Computed values

Crystal, Symmetry, System, Theory, Interatomic distance of the most elongated Ga-O neighbor pair at 0% applied shear strain [Å], Interatomic distance of the most elongated Ga-O neighbor pair at 1.4% applied shear strain [Å], Interatomic distance of the most elongated Ga-O neighbor pair at 3.5% applied shear strain [Å], Interatomic distance of the most elongated Ga-O neighbor pair at 7% applied shear strain [Å], Interatomic distance of the most elongated Ga-O neighbor pair at 10.5% applied shear strain [Å], Interatomic distance of the most elongated Ga-O neighbor pair at 12.2% applied shear strain [Å]
Ga2O3, C2/m, "β-gallia-type structure, axes b < c < a, β = 104°, in shear on (100) along [010], other stresses relaxed", r²SCAN, 2.078, 2.083, 2.092, 2.110, 2.129, 2.142